DFT results

According to r2SCAN+rVV10, the band of the antisymmetric Mo-Cl stretch of Cl bonded to Mo (mixed with the skeletal bend at Mo bonded to two Cl, N and two O; one mode per cell) at the reacting site after the step O-MoOCl3* + NH3 → O-MoOCl2(NH2)* + HCl (earlier: MoOCl4 binds at O-H and loses Cl as HCl) on α-cristobalite SiO₂(101) slab bearing 4.9 single silanols (≡Si-OH) per square nanometer of surface (1.6 nm² per periodic cell) (remark: the product may have lower forms) has an average length of the stretching bonds of 2.392 angstrom and an axial component of the bond's Cartesian interatomic force constant of 7.0 eV/Å².